{"formula": "Ca4N2ClF", "sg": "R-3m, #166", "xc": "r2SCAN", "electron mass (in the ab plane) [m_e]": 0.60, "electron mass (along c) [m_e]": 0.66}
{"formula": "SrB5O7F3", "sg": "Cmc21, #36", "xc": "r2SCAN", "formation energy [eV per atom]": -2.95}